Q: What does rev-vdW-DF2 give for BH2I on Mo(321)?
A: The shortest bond from adsorbate B to surface Mo is 2.24 Å, the shortest bond from adsorbate H to surface Mo is 1.97 Å, the shortest bond from adsorbate I to surface Mo is 2.83 Å, the B-H bond length within the adsorbate is 1.27 Å and the B-I bond length within the adsorbate is 2.44 Å.